First-principles data

When the reaction Si-H* + Mo(NMe2)4 → Si-Mo(NMe2)3* + HNMe2 (Mo(NMe2)4 = tetrakis(dimethylamido)molybdenum) on Si(100)-(2×1) with H-Si-Si-H surface dimers (one H per dimer atom) (1.18 nm² cell) is calculated with r2SCAN+rVV10 (remark: not checked against measurements), the reaction energy (from the separated reactants to the separated products) is -0.52 eV. When rutile TiO2 with 2 Sc for Ti and 1 O vacancy in 12 formula units (lowest arrangement found, stress-free, space group Pm, the ideal rutile cell's axes a ≤ b) is calculated with DFT-PBEsol (remark: not checked against measurements; the rutile cell can't hold a distortion that may lower it), the lattice constant a is 4.625 Å, the lattice constant b is 4.625 Å, the lattice constant c is 3.016 Å, the volume per formula unit is 32.23 Å³ and the largest deviation of a cell angle from 90° is 2.5 degrees. When the reaction CH2NC* + O* → CHNC* + OH* on Co(0001) is calculated with rev-vdW-DF2 (remark: not checked against measurements), the reaction energy (each species adsorbed separately) is 0.31 eV. We ran optB88-vdW//rev-vdW-DF2 on SiFI* dissociation to SiI* + F* on Ni-terminated δ-Ni2Si(100) (cell axes ordered b < a < c) (remark: the same calculation in rev-vdW-DF2 missed its lab check; an adsorbate has partly split) and found that its activation barrier from the adsorbed reactant is 1.26 eV.